{"formula": "LaAlO3 in non-crystalline form", "case": "one H2 molecule, at one cell's bottleneck, in a ring of 2 Al, 2 La and 4 O atoms, centred 1.79 Å from the nearest atom of the undisturbed glass, closest contact H to O 1.81 Å", "xc": "transition-state theory on r2SCAN+rVV10", "remark": "not checked against measurements; a learned potential made the glass; for the intact gas, which may also react with the glass; uncertain by an order of magnitude or more; a real film may be far more permeable", "log10 of the permeability in mol/(m s Pa) (that cell's, dilute gas, 25 °C)": -35.7, "log10 of the permeability in mol/(m s Pa) (that cell's, dilute gas, 200 °C)": -27.6, "log10 of the permeability in mol/(m s Pa) (that cell's, dilute gas, 400 °C)": -23.5}
{"formula": "amorphous In2O3", "case": "O atom (bonded to 4 In; 3.08 Å from the defect) at an O vacancy (charge 0; the missing O was bonded to 4 In; nearest metals In at 2.0 Å, In at 2.1 Å, In at 2.3 Å, In at 2.8 Å and In at 3.4 Å)", "xc": "HSE06 on r2SCAN geometries", "remark": "such values missed their lab check; a learned potential made the glass; the structure isn't a minimum in HSE06; it may ionize in a larger cell", "quadrupole coupling C_Q of ¹⁷O [MHz]": -1.55}
{"formula": "zincite (zinc(II) oxide)", "case": "nitrogen-copper pair (N_O–Cu_Zn), charge -1, spin 1/2, about C3v symmetry, nucleus: Cu with 1 N at 1.87 Å and 3 O at 2.04 Å, part of the defect and with the most spin", "xc": "r2SCAN on HSE06 geometries", "remark": "transition-metal guests' couplings missed their lab check; much of the isotropic part may be the PAW potential's error; the orbital term is left out, and may be large", "isotropic ⁶³Cu hyperfine coupling a [MHz]": 60.7}
{"formula": "divanadium nitride (V2N)", "sg": "#162", "case": "dissolved Ag, rich limits set by the pure elements or spontaneous vacancies, ignoring other compounds", "xc": "optB86b-vdW on r2SCAN geometries", "remark": "the same calculation in r2SCAN missed its lab check", "equilibrium activation energy of diffusion by V vacancies, from its most stable site (V-rich) [eV]": 5.06, "equilibrium activation energy of diffusion by V vacancies, from its most stable site (N-rich) [eV]": 3.42}
{"formula": "amorphous HfO2 with 6.7 F per nm²", "case": "C atom (bonded to 3 H and Ga; C-Ga 1.94 Å) of intact adsorbed GaMe3, coverage 0.84 per nm²", "xc": "PBEsol ΔSCF on r2SCAN+rVV10 geometries", "remark": "its lab check passed, but had no case like this; one small patch, and a learned potential made the glass; the surface is metastable, as it has a lower form", "core-level C 1s binding energy (from the vacuum level of the adsorbate-free surface, calibrated to one measured line) [eV]": 288.83}
{"formula": "a-InGaO (In:Ga = 1:2)", "case": "O atom (of a hydroxyl; neighbours Ga at 1.96 Å (which has 5 O), In at 2.17 Å (6 O), In at 2.64 Å (7 O); H at 1.000 Å; 1.0 Å from the defect) at an O vacancy holding two H (charge +2; as one H on metal and a hydroxyl; the missing O was bonded to 1 In and 2 Ga; nearest metals Ga at 1.9 Å, In at 2.2 Å, Ga at 2.5 Å, Ga at 2.8 Å and Ga at 3.6 Å)", "xc": "LAK ΔSCF on r2SCAN geometries", "remark": "a learned potential made the glass; without the cell's charged background, about 0.2 eV higher per unit of positive charge", "core-level O 1s binding-energy shift (relative to its element's mean in the defect-free film) [eV]": 1.01}
{"formula": "amorphous In-Zn oxide (In:Zn = 5:1)", "case": "Zn atom (bonded to 4 O; 2.37 Å from the defect) at interstitial H (charge -1; as a hydroxyl; nearest metals Zn at 2.4 Å, In at 2.6 Å, In at 2.9 Å, In at 3.0 Å and In at 3.0 Å)", "xc": "DFT (r2SCAN)", "remark": "such values missed their lab check; a learned potential made the glass; the structure isn't a minimum in HSE06; it may ionize in a larger cell; metals trap two of the electrons, and in HSE06 such forms are almost never as stable as charge +1; includes a lasting rearrangement of the glass", "quadrupole coupling C_Q of ⁶⁷Zn [MHz]": 15.7, "field-gradient asymmetry η": 0.30}
{"formula": "Al8SbAs7", "sg": "F-43m", "case": "S on As's site, an ordered alloy, on the 24g site with 4 Al neighbours at a mean 2.47 Å, with the pure elements as reservoirs", "xc": "hybrid DFT (HSE06)", "remark": "not checked against measurements", "formation energy with Fermi level in mid gap [eV]": -0.45, "most stable charge with Fermi level in mid gap [e]": 1, "formation energy with Fermi level at valence band top (charge +1) [eV]": -1.28}